Calculated properties

Calculations on amorphous Hf<sub>41</sub>Si<sub>11</sub>N<sub>48</sub> with one Hf atom replaced by Ag (averaged over sites) with PBEsol on r²SCAN geometries (remark: not checked against measurements; a learned potential made the glass; some hops differ from the host atom's; sites were chosen for an easy hop of the host's atom) yield a binding energy to a neighbouring Hf vacancy (positive if they attract) of -0.36 eV.
With PBEsol on r²SCAN geometries, we obtain for amorphous Hf<sub>41</sub>Si<sub>11</sub>N<sub>48</sub> with one Hf atom replaced by Rh (averaged over sites) (remark: not checked against measurements; a learned potential made the glass; some hops differ from the host atom's; some hops don't start from their lowest state; sites were chosen for an easy hop of the host's atom) a binding energy to a neighbouring Hf vacancy (positive if they attract) of -0.87 eV and an activation energy of the vacancy hop relative to Hf's own (barrier difference less binding) of -0.12 eV.